Computed values

With DFT-HSE06, we obtain for orthorhombic manganese palladium platinum oxide MnPd2PtO6 in Cmmm, #65 (remark: doubtful) a calculated band gap of 0.28 eV.
Calculations on tetragonal intermetallic W2CuNi in P4/mmm, #123 with DFT-HSE06 yield a calculated band gap of 0.00 eV.